First-principles data

Ta₃Si₅C₈ [P3m1]
functional: r2SCAN meta-GGA
ΔEf: -0.07 eV per atom